At the SCAN+rVV10 level, Fr2NbBr6 in Fm-3m shows a DOS within ~0.2 eV of E_F of 1.303 states/eV per atom. According to PBEsol, MgZn4Se4Te in Cm has a conduction-band effective mass of 0.11 mₑ.